* GaCdAsSe in No. 160: PET-OMat-S+D3(BJ) (machine-learned potential) lowest zone-center optical phonon frequency (negative if imaginary) 39.12 1/cm
* Sn₃Rh₄Nb₄Sb in No. 215: DFT-HSE06 volume per atom 19.3 Å³/atom